* CaAl2Si2-type Mg2BaAs2: AFQMC on cohesion (against r2SCAN+rVV10) cohesive energy correction ΔE_coh from AFQMC -0.23 eV/atom